Simulation summary

| Compound | Symmetry | System | Functional | Remark | Substitution energy [eV] |
|---|---|---|---|---|---|
| orthorhombic chromium monoboride | - | O-for-B substitution (O_B), 1/12 substitution | r2SCAN | doubtful: it includes the strain energy of another functional's geometry | 0.82 |
| MoSiAs | P4/nmm | Ge-for-Si substitution (Ge_Si), 1/8 substitution | PET-OMAD-S (machine-learned potential) | - | 0.54 |